## Fe<sub>2</sub>Co intermetallic in No. 164, (11-20) surface plane, 7.9 Å film
r2SCAN+rVV10 results
work function: 4.99 eV